DFT results

AlP3O6N2 (space group C2) was studied in the RPA on formation and cohesion (on r²SCAN's orbitals), where its formation energy by the RPA equals -1.99 eV per atom and its cohesive energy by the RPA equals 5.11 eV per atom.